r²SCAN+D3(BJ)-ATM gives Mo5W4Al (space group P4/mmm) (on the lattice of Ta5W4Al) a N(E) within ~0.2 eV of EF of 0.776 states/eV per atom.